| compound | space group | theory | result |
|---|---|---|---|
| C₁₂H₁₈NiO₄ | P-1 | r2SCAN+rVV10 | ⟨q_Bader⟩(Ni) 1.13 e; ⟨q_Bader⟩(H) 0.04 e; ⟨q_Bader⟩(C) 0.23 e; ⟨q_Bader⟩(O) -1.16 e |
| Mn3O2(BO3) | P2/m | r2SCAN+U | EFG tensor eigenvalue Vzz for B 2.63 ×10²¹ V/m²; ηQ(B) 0.07; abs(CQ) for B 2.58 MHz; max. NQR freq. (B) 1.29 MHz |
| PdSbF₆ | Fm-3m | DFT (r2SCAN) | reflectance dip wavelength 590 nm; reflectance at the dip 1 % |
| CrTbTeO₆ | P-31c | r2SCAN+U | B0 164 GPa |
| Tl2SrCaCl6 | R3 | r2SCAN shifted to the HSE06 gap with spin–orbit coupling | lowest photon energy with direct absorption coefficient α_dir ≥ 1 μm⁻¹ 5.13 eV; calculated absorption onset energy minus bandgap 0.10 eV; lowest photon energy with direct absorption coefficient α_dir ≥ 10 μm⁻¹ 5.15 eV; linear absorption coefficient (direct transitions, 589 nm) 0.00 per μm; ideal solar cell efficiency for a 0.5 μm thick absorber with direct absorption only 0.0 % |
| VOF | P2/m | r2SCAN+U | electron occupation of the 3d subshell per vanadium atom 3.1; normalized first moment of the occupied V 3d projected density of states about the VBM -2.99 eV; electron occupation of the 2p subshell per oxygen atom 5.0; normalized first moment of the occupied O 2p projected density of states about the VBM -4.62 eV; electron occupation of the 2p subshell per fluorine atom 5.6; normalized first moment of the occupied F 2p projected density of states about the VBM -7.26 eV |
| W₂SrBaO₈ | I-4m2 | DFT (r2SCAN) | EFG tensor eigenvalue Vzz for Ba 6.13 ×10²¹ V/m²; ηQ(Ba) 0.00; abs(CQ) for Ba 35.0 MHz; max. NQR freq. (Ba) 17.5 MHz; EFG tensor eigenvalue Vzz for Sr 2.17 ×10²¹ V/m²; ηQ(Sr) 0.00 |
| RuIrPd2 | R3m | DFT (r2SCAN) | R(450 nm) 70 %; R(550 nm) 70 %; R(633 nm) 71 %; R(650 nm) 71 % |
| BiBa₄Se₂ | I4₁/amd | r2SCAN+rVV10 | electron occupation of the 4p subshell per selenium atom 5.4; centroid of the occupied Se 4p PDOS (EF = 0) -3.65 eV |
| FeNi₂GeO₆ | P1 | r2SCAN+U | V/N 10 Å³/atom |
| BiPt₂La₅ | I4/mcm | DFT (r2SCAN) | ⟨q_Bader⟩(La) 1.21 e; ⟨q_Bader⟩(Pt) -2.13 e; ⟨q_Bader⟩(Bi) -1.78 e |
| WVNb | P4/nmm | DFT (r2SCAN) | plasma frequency 6.27 eV; vF,rms 4.64 ×10⁵ m/s; λ × ρ0 6.41 ×10⁻¹⁶ Ω m²; ħω_p,min 4.44 eV; ħω_p (max) 7.01 eV; product of resistivity and electron mean free path along the most favourable axis 5.17 ×10⁻¹⁶ Ω m² |
| GaCu₂LaSr₂O₇ | Ima2 | DFT (r2SCAN) | ⟨q_Bader⟩(Sr) 1.62 e; ⟨q_Bader⟩(La) 2.10 e; ⟨q_Bader⟩(Cu) 1.08 e; ⟨q_Bader⟩(Ga) 1.85 e; ⟨q_Bader⟩(O) -1.33 e |
| GaCuSc | P-62m | DFT (r2SCAN) | calculated energy gap 0.0 eV |
| C₈H₁₂BrNO₃ | P1 | hybrid DFT (HSE06) | calculated energy gap 4.5 eV |
| Ta₂MgO₆ | P4₂/mnm | DFT (r2SCAN) | B/G 1.92; longitudinal wave velocity 6.50 km s⁻¹; vt 3.61 km s⁻¹; average elastic wave velocity vm 4.02 km s⁻¹; ΘD 531 K; minimum phonon thermal conductivity 1.5 W/m-K |
| C₅H₁₄AsNO₄ | P2₁ | r2SCAN+rVV10 | abs(CQ) for N 1.38 MHz; max. NQR freq. (N) 1.35 MHz |
| HfMo2 | I4/mmm | DFT (r2SCAN) | DOS at the Fermi level 0.62 per eV per atom |
| Mg3PtCu2 | P-3m1 | DFT (r2SCAN) | σ_abs/V for a small spherical nanoparticle in water at λ = 400–700 nm 19 μm²/μm³; σ_abs/V for a small spherical nanoparticle in water at λ = 700–1350 nm 2.3 μm²/μm³ |
| InAg₂AsS₄ | P1 | DFT (r2SCAN) | C44 18.9 GPa; C55 14.9 GPa; C66 14.5 GPa; C14 -1.8 GPa; C15 -0.3 GPa; C16 3.2 GPa |
| Mn3V2O8 | I-4 | r2SCAN+U | in-plane (ab) hole effective mass 2.9 m0 |
| dittmarite-type NH₄MnPO₄·H₂O | - | r2SCAN+U+rVV10 | magnetic moment 0.0 Bohr magnetons per atom |
| PtNiMn₆ | P4/mmm | DFT (r2SCAN) | shear modulus of elasticity 72.4 GPa; Young's modulus 180 GPa; Poisson's ratio σ 0.25; mass per unit volume 8.79 g cm⁻³; bulk modulus of elasticity 119 GPa; universal elastic anisotropy index 1.4 |
| Ga₃AuCa₃Ge₂ | P-62m | DFT (r2SCAN) | electron occupation of the 4s subshell per germanium atom 1.5; centroid of the occupied Ge 4s PDOS (EF = 0) -8.44 eV; electron occupation of the 4p subshell per germanium atom 3.5; centroid of the occupied Ge 4p PDOS (EF = 0) -2.33 eV |
| BiCoVO5 | P-1 | r2SCAN+U shifted to the HSE06 gap | lowest photon energy with direct absorption coefficient α_dir ≥ 1 μm⁻¹ 3.60 eV; calculated absorption onset energy minus bandgap 0.14 eV; lowest photon energy with direct absorption coefficient α_dir ≥ 10 μm⁻¹ 3.86 eV; linear absorption coefficient (direct transitions, 589 nm) 0.00 per μm; ideal solar cell efficiency for a 0.5 μm thick absorber with direct absorption only 0.9 % |
| Ga₃Au₄Ca₂Sb | P-4m2 | DFT (r2SCAN) | enthalpy of formation -0.6 eV/atom |
| Al₄IrLaSi₂ | P4/mmm | DFT (r2SCAN) | enthalpy of formation -0.7 eV/atom |
| CuCr4Se8 | F-43m | DFT (r2SCAN) | average volume of copper atoms by Bader partitioning 14.5 Å3; average volume of chromium atoms by Bader partitioning 10.4 Å3; average volume of selenium atoms by Bader partitioning 26.5 Å3 |
| Ti2PtSi2 | C2/m | DFT (r2SCAN) | DOS at the Fermi level 0.58 per eV per atom |
| AgPd₆Fe₂ | C2/m | DFT (r2SCAN) | enthalpy of formation -0.1 eV/atom |
| CsClF₄ | I4/mcm | DFT (r2SCAN) | electron density-of-states effective mass 2.1 m0; effective density of states for electrons at T = 300 K 7.4e+19 cm⁻³; ΔE to next CB 0.16 eV; hole effective mass 14 m0; mdh* 19 m0; valence-band effective DOS at 300 K 2.1e+21 cm⁻³ |
| ZnRaO₂ | P3₁21 | DFT (r2SCAN) | EFG tensor eigenvalue Vzz for O 7.72 ×10²¹ V/m²; ηQ(O) 0.12; abs(CQ) for O 4.78 MHz; max. NQR freq. (O) 1.43 MHz |